Simulation summary

HISS run on Au5Zn3 in P4/mmm, tetragonal finished: calculated bandgap = 0.0 eV
DFT-r2SCAN run on Fe5Co in P2/m, monoclinic finished: calculated bandgap = 0.0 eV
r2SCAN-L run on V2Cr3 in I4/mmm, tetragonal, -1% (001) biaxial strain finished: DOS near EF (about ±0.2 eV) = 0.671 states/eV per atom, energy difference ΔE with respect to the unstrained lattice = 3.915 meV per atom, average of the two in-plane principal stresses (tension taken as positive) = -5.040 GPa
SCAN0 run on MgZn5SeTe5 in P3m1, trigonal finished: calculated direct gap Eg,dir = 3.132 eV
DFT-r2SCAN run on YSc2Al2N5 in I4/mmm finished: D_calc = 4.500 g/cm³, average nearest-neighbour interatomic distance = 2.099 angstrom, lattice parameter along the a axis = 3.180 angstrom, c-axis lattice parameter = 22.10 angstrom, mean distance d_avg of the 6 nearest atoms from the Al site = 2.222 angstrom
DFT-PBEsol run on HgCd2SSe2 in Cm, monoclinic (remark: doubtful: the gap is so narrow that the bands may be crossed or inverted) finished: calculated bandgap = 0.1 eV
PET-MAD-S 1.6 (machine-learned potential) run on LaRuPb in P4/nmm finished: formation energy from the elements = -0.4 eV/atom
DFT (LDA) run on PdAu2Zn5 in I4/mmm, tetragonal finished: calculated bandgap = 0.0 eV
rev-vdW-DF2 run on TiRe2S4Se2 in P3m1, at 4 GPa finished: volume = 18 Å³/atom
DFT-r2SCAN run on KHgNO3Cl2 in P63/mmc, hexagonal finished: average electron effective mass = 1.23 m0
mBEEF run on Sr2B2O5 in Immm, orthorhombic finished: average electron effective mass = 0.62 m0
PBEsol+U run on MgCdZn2O4 in I-42m, tetragonal finished: calculated bandgap = 1.3 eV
DFT-HSE06 run on Ga7P5As2 in I-4m2, tetragonal, lattice parameters set to In7P5As2 values finished: calculated direct gap Eg,dir = 0.335 eV
DFT-r2SCAN run on gamma-CsPbI3 in Pnma, orthorhombic finished: calculated bandgap = 2.9 eV
DFT-PBEsol run on Rb2UF6 in P-62m, hexagonal finished: D_calc = 5.831 g/cm³, average nearest-neighbour interatomic distance = 2.403 angstrom, lattice parameter along the a axis = 6.813 angstrom, c-axis lattice parameter = 3.705 angstrom, mean distance d_avg of the 9 nearest atoms from the Rb site = 2.875 angstrom
rVV10 run on TiFe2Cd in P4/mmm (remark: doubtful; without LO-TO splitting) finished: highest optical phonon frequency at Γ = 265 cm^-1
rMS-RPBEl run on Nb6Cr5Ni in Immm, -3.6% uniaxial strain along [001] finished: DOS near EF (about ±0.4 eV) = 0.917 states/eV per atom
MS-B86bl run on MgSnSTe in Amm2 finished: DOS near EF (about ±0.2 eV) = 0.020 states/eV per atom
DFT-PBEsol run on YF3 in P63/mmc finished: hole effective mass (harmonic mean over directions) = 2.266 m0
DFT-PBEsol run on Ti2Ru7 in Fmmm, orthorhombic finished: volume = 14 Å³/atom
WC run on NiBi2O6 in P42/mnm, tetragonal, (001)-layered antiferromagnetic order (remark: doubtful: it includes the strain energy of another functional's geometry) finished: total energy relative to the FM-initialised calculation = 28.69 meV per Ni atom
mBJ run on AlInSi2O6 in P312, trigonal finished: average electron effective mass = 0.55 m0
PBEsol+DMFT run on TiV4Mo in F-43m, cubic finished: largest long-lived d-shell local moment in the paramagnetic state = 0.210 Bohr magnetons, largest equal-time local magnetic moment of any d shell = 1.887 Bohr magnetons, m*/m_band = 1.210
DFT-PBEsol run on Ag4CuIn3 in P3m1, +1.6% biaxial strain in the (11-20) plane, other dimensions held finished: DOS near EF (about ±0.2 eV) = 0.283 states/eV per atom, energy difference ΔE with respect to the unstrained lattice = 5.358 meV per atom, average of the two in-plane principal stresses (tension taken as positive) = 2.931 GPa